Calculated properties

[r2SCAN with a full core hole] amorphous InGaZnO4, O atom (neighbours Ga at 1.87 Å (which has 4 O), In at 2.07 Å (5 O), In at 2.13 Å (4 O); 3.26 Å from the defect) at an O vacancy (charge 0; the missing O was bonded to 2 In and 1 Ga; nearest metals In at 1.9 Å, In at 1.9 Å, Ga at 3.0 Å, In at 3.1 Å and Ga at 3.5 Å), 1 eV broadening, energy scale calibrated to ZnO's measured peak (remark: such values missed their lab check; a learned potential made the glass): onset of the O K-edge absorption (where the cross-section reaches 0.25 Mb) = 531.29 eV, centroid of the O K-edge absorption (over 528 to 548 eV) = 538.74 eV, peak energy of the O K-edge absorption (1st of 3 peaks) = 535.4 eV, peak energy of the O K-edge absorption (2nd of 3 peaks) = 539.8 eV, peak energy of the O K-edge absorption (3rd of 3 peaks) = 543.2 eV